Compound  System  Theory  Remark  Mean ICOHP of the intact back bonds to Ta before the modification (surface O bonded to 1 H of the added atoms) [eV]  Mean ICOHP of the intact back bonds to Ta after the modification (surface O bonded to 1 H of the added atoms) [eV]
a rearranged form of amorphous Ta2O5 with OH, after adsorbing 1.6 HCl per nm²  1.27 nm² cell  r2SCAN+rVV10  from a provisional projection; one patch of a glass that a learned potential made; the starting surface has a lower form  -6.59  -4.23